Calculated properties

- gaseous Nb(NH2)5, name: pentaamidoniobium: ωB97X-D3(BJ) zero-point vibrational energy (ZPVE) 3.464 eV
- amorphous In-Ga-O with In:Ga = 1:2, metal atom (of those within 4 Å) whose 1s level changes most at an O vacancy (charge +2): r²SCAN ΔSCF (remark: not checked against measurements; a learned potential made the glass; without the cell's charged background, about 0.2 eV higher per unit of positive charge; some sites include a lasting rearrangement of the glass) Ga 2p ⟨ΔE$_{b}$⟩ over 6 Ga sites (zero at the mean Ga binding energy of the film without defects) 0.40 eV, Ga 2p CLS (min. of 6 Ga sites, site BE minus average Ga BE in the defect-free film) -0.40 eV, Ga 2p core-level binding energy shift relative to the Ga average in the defect-free film (maximum over 6 sites where the atom is Ga) 1.08 eV
- amorphous multicomponent oxide with In, Ga and Zn cations in a mole ratio of 5:1:6, Zn atom (neighbours O at 1.97, 1.99, 2.00 and 2.01 Å; nearest metal Zn at 2.64 Å; 4.08 Å from the defect) at an O vacancy (charge +1; the missing O was bonded to 1 In and 3 Zn; nearest metals In at 1.6 Å, Zn at 2.0 Å, Zn at 2.2 Å, Zn at 2.6 Å and Zn at 3.0 Å): HSE06 on r²SCAN geometries (remark: not checked against measurements; a learned potential made the glass; the isotropic part lacks core polarization; this form is never the stable one in HSE06) a$_{iso}$(⁶⁷Zn) 9.2 MHz, smallest-magnitude ⁶⁷Zn A-tensor principal component 8.4 MHz, intermediate-magnitude principal component of the zinc-67 hyperfine interaction 8.7 MHz, principal ⁶⁷Zn hyperfine coupling constant of largest magnitude 10.4 MHz
- Ga-V co-doped m-ZrO$_{2}$ (P21/c), 6.25 cat% Ga and 6.25 cat% V, 0 GPa, Zr$_{28}$Ga$_{2}$V$_{2}$O$_{64}$ quasirandom supercell, single configuration: LDA (remark: not checked against measurements) min(a$_{pc}$, b$_{pc}$, c$_{pc}$) 5.053 Å, intermediate axis length of the pseudocubic unit cell 5.123 Å, longest pseudocubic lattice constant 5.259 Å
- initially bare Si0.5Ge0.5(100), with buckled dimers (p(2×2)), after adsorbing 6.5 HF per nm², reaction HF(g) → HF(surface, split or whole), A = 1.23 nm² per surface cell: HSE06//r²SCAN+rVV10 (remark: r2SCAN+rVV10 missed its lab check on metals; a rebuilt layer, which a real surface needn't reach; one random arrangement of the alloy) average reaction energy from zero to this coverage -1.91 eV, average reaction energy from 4.9 per nm² to this coverage -1.11 eV
- bare (111) face of copper, reaction [I]* + Hf(NMe2)4 → NMe2* + [I]Hf(NMe2)3 (Hf(NMe2)4 = tetrakis(dimethylamido)hafnium) at a full inhibitor layer of iodoethane (bound by EtI → C2H5* + I*; 2.7 per nm²), less one molecule per cell,, slab cell with a surface area of 1.48 nm²: optB88-vdW//r²SCAN+rVV10 (remark: not checked against measurements) apparent barrier (transition state vs. separated reactants) -0.03 eV, activation energy from the adsorbed state 1.18 eV, reaction energy with the products still adsorbed, referenced to the separated reactants -0.40 eV, E(separated products) − E(separated reactants) 0.60 eV
- Ge–H cleavage of Ge(GeH$_{3}$)(OH)$_{2}$-H by HF$_{2}$⁻ (germanium cluster model, aqueous), with 3 extra explicit water molecules and 1 M etchant, via an associative route: r²SCAN-D4/SMD//B3LYP-D4 (remark: this method missed its lab check; the change with temperature is unreliable; ωB97M-V's barriers for Ge and SiGe are far above those from measured etch rates) log10 of the pseudo-first-order Eyring rate constant per bond in s⁻¹ at 80 °C and 1 mol/L etchant -2.2
- surface step CH$_{3}$CH$_{2}$OH* + I* → CH$_{3}$CH$_{2}$O* + HI* on the (110) face of molybdenum: harmonic transition-state theory on optB88-vdW//rev-vdW-DF2 (remark: the same calculation in rev-vdW-DF2 missed its lab check on barriers) log10 of the forward rate constant in s⁻¹ at 200 °C, per site at unit coverages 1.7, log10 of the forward rate constant in s⁻¹ at 300 °C, per site at unit coverages 3.6, log10 of the forward rate constant in s⁻¹ at 400 °C, per site at unit coverages 5.0, log10(k$_{rev}$/s⁻¹) at 300 °C, per site at unit coverages 9.5
- AlN (aluminum nitride), K dopant on an Al site, defect charge -2, concentration 1e20 cm⁻³, carrier-phonon scattering not included: r²SCAN + T-matrix and Boltzmann transport (remark: this method missed its lab check on dopants that give free carriers; the defect's scattering is probably a little low) average defect scattering rate of 2 THz phonons from the force-constant difference alone 1.7 ns⁻¹, average defect scattering rate of 3 THz phonons from the force-constant difference alone 17 ns⁻¹, average defect scattering rate of 4 THz phonons from the force-constant difference alone 220 ns⁻¹, average defect scattering rate of 6 THz phonons from the force-constant difference alone 170 ns⁻¹, average defect scattering rate of 8 THz phonons from the force-constant difference alone 120 ns⁻¹, average defect scattering rate of 12 THz phonons from the force-constant difference alone 110 ns⁻¹
- amorphous In-Zn-O with In:Zn = 1:1, Zn atom (neighbours O at 1.85, 1.87 and 1.97 Å; nearest metal Zn at 2.98 Å; 2.33 Å from the defect) at an O vacancy (charge +2; the missing O was bonded to 2 In and 2 Zn; nearest metals Zn at 2.3 Å, In at 2.5 Å, In at 2.7 Å, Zn at 3.1 Å and Zn at 3.2 Å): HSE06 ΔSCF on r²SCAN geometries (remark: not checked against measurements; a learned potential made the glass; without the cell's charged background, about 0.2 eV higher per unit of positive charge) Zn 2p core-level binding energy shift relative to the Zn average in the defect-free film 0.91 eV
- amorphous multicomponent oxide with In, Ga and Zn cations in a mole ratio of 1:2:1, O atom (bonded to 1 In and 2 Ga; 1.59 Å from the defect) at interstitial H (charge -1; as a hydroxyl; nearest metals Ga at 2.5 Å, Ga at 2.6 Å, Ga at 2.6 Å, In at 2.7 Å and Ga at 3.4 Å): HSE06 on r²SCAN geometries (remark: such values missed their lab check; a learned potential made the glass; metals trap two of the electrons, and in HSE06 such forms are almost never as stable as charge +1; includes a lasting rearrangement of the glass) C_Q(¹⁷O) 3.41 MHz
- InAs (indium arsenide), Pd dopant on an In site: HSE06 (remark: a lower state may be missing; a further charge may be stable; this method missed its lab check) only stable charge state q 0.00 e